Sc2YSbO7 (space group Cmcm) by hybrid DFT (HSE06) → computed least direct gap 5.61 eV, computed band gap with spin-orbit coupling 5.35 eV